Calculations on trigonal Fe2 Pt1 [P3̄m1] (at 20 GPa) with PBEsol+DMFT yield a calculated bandgap energy of 0.00 eV.

Experiment gives LaCrO3 (orthorhombic, Pnma) an optical gap of 3.4 eV (optical measurement). Calculations on rhombohedral lanthanum chromium oxide with HSE yield a calculated bandgap energy of 4.47 eV.

With r2SCAN+SOC, we obtain for trigonal As1 Cu1 P1 Zr2 [P3m1] (at 5 GPa) a calculated bandgap energy of 0.00 eV.

As measured, unstrained Cu2ZnGeS4 (phase not stated) has a band gap of 1.95 eV. With r²SCAN, we obtain for orthorhombic Cu₂ZnGeS₄ (CZGS) [Ama2] ((100) plane strained biaxially by +1.5%) a calculated bandgap energy of 0.00 eV.